DFT results

Calculations on Ni migration by the interstitial mechanism in HfO2 (polar orthorhombic, charge +2, unpaired electrons: 2) with HSE06 (remark: this method missed its lab check) yield an E_mig for diffusion along [0 0 1] of 2.41 eV. With r²SCAN with HSE06 band edges, we obtain for interstitial O in Bi2Mg4O9 in P-3c1 (in equilibrium with the phases into which the crystal would decompose) a ΔH_f (E_F = E_VBM + E_g/2) of 2.08 eV. Calculations on Er substituting for Sr in Sr2BaO3 in Immm (in the growth that favours it most) with r²SCAN with HSE06 band edges yield a ΔE_f(q = +1) with the Fermi energy at the VBM of -2.99 eV and a ΔE_f(q = 0) with the Fermi energy at the VBM of 0.93 eV. With r²SCAN with HSE06 band edges, we obtain for Ge on Te's site in Ge(TeO3)2 in P21/c (remark: further charges may be stable) an emission FWHM at room temperature for hole capture in charge state -1 of 0.69 eV.